{"compound": "nitrogen incorporated in place of oxygen in the amorphous InGaZnO4 network", "system": "local environment of the original O: three Zn–O bonds (1.92, 1.95, 2.22 Å), one In–O bond (2.09 Å)", "method": "HISS", "remark": "a learned potential made the glass; not checked against measurements, and a related check on crystals missed; a single hole may be bound too weakly; one site in one model", "transition level below conduction band (+1/0) [eV]": 1.48, "transition level below conduction band (0/-1) [eV]": 0.82, "transition level above valence band (+1/0) [eV]": 1.98, "transition level above valence band (0/-1) [eV]": 2.64}
{"compound": "amorphous Si3N4 with 4.3 NH2 and 4.3 NH per nm²", "system": "reaction C2F3O2* + H2 → CF3COOH + H* at a full inhibitor layer of CF3COOH (bound by CF3COOH + NH2* → C2O2F3* + NH3; 3.4 per nm²), 1.16 nm² cell, gas at 10 Pa", "method": "transition-state theory on HSE06-D3(BJ)//r2SCAN+rVV10", "remark": "r2SCAN+rVV10 missed its lab check on layers' densities and losses; its edge-sharing tetrahedra may be unusually reactive; one patch of a glass that a learned potential made; the loss may only thin the layer; the slab has a lower form", "log10 of the net rate per site in s⁻¹, ignoring competing reactions (150 °C)": -20.6, "log10 of the net rate per site in s⁻¹, ignoring competing reactions (250 °C)": -16.2, "log10 of the net rate per site in s⁻¹, ignoring competing reactions (350 °C)": -13.2, "log10 of the net rate per site in s⁻¹, ignoring competing reactions (450 °C)": -11.1}
{"compound": "single titanium solute atom on a substitutional site 2.1 Å below the (0001) surface of ruthenium", "method": "rev-vdW-DF2", "height of Ti above the clean surface's top atoms [Å]": -2.00, "displacement of Ti from the lattice site [Å]": 0.06, "distance from Ti to the nearest Ru [Å]": 2.56, "Bader charge of Ti [e]": 1.29, "largest displacement of a host atom [Å]": 0.03}
{"compound": "rutile TiO2", "space_group": "P42/mnm", "system": "interstitial Mn, in the growth that favours it most, with chemical potentials relative to the elements of -0.65 eV for Mn", "method": "r2SCAN with HSE06 band edges", "remark": "a lower state may be missing; an unsure finite-size correction; not checked against measurements", "formation energy with Fermi level at valence band top (charge +7) [eV]": -10.27}
{"compound": "gamma′-Cu3Al", "system": "with b the longer of the a and b axes", "method": "HSE06 hybrid DFT", "remark": "not checked against measurements", "Fermi surface area summed over both spins [Å⁻²]": 40.0, "mean Fermi velocity [×10⁵ m/s]": 12.8, "density of states at the Fermi level [states/(eV atom)]": 0.255}
{"compound": "an isolated pair of neutral Kr and I atoms", "system": "lowest electronic state found, spin-unrestricted", "method": "scalar-relativistic Hartree-Fock", "remark": "unlike r2SCAN's", "net number of unpaired spins (0.35 Å apart)": 3}
{"compound": "reaction CH2CHCH2* + O* → CH2CCH2* + OH* on the Mo(321) surface", "method": "optB88-vdW//rev-vdW-DF2", "remark": "the same calculation in rev-vdW-DF2 missed its lab check", "activation barrier from the separately adsorbed reactants [eV]": 1.74}
{"compound": "amorphous SiO2 with a surface OH density of 4.1 nm⁻²", "system": "band of the Si-O stretch of OH bonded to Hf and Si (mixed with the motion of the slab's own bonds; one mode per cell) at the reacting site before the step O-H* + (O)2HfCl2* → (O)3HfCl* + HCl (earlier: HfCl4 binds at O-H and loses Cl as HCl, then the grafted group loses Cl as HCl to another O-H), in-plane cell area of 1.5 nm²", "method": "GGA-PBEsol", "remark": "such values missed their lab check in r2SCAN+rVV10; one small patch, and a learned potential made the glass", "harmonic wavenumber [cm-1]": 794}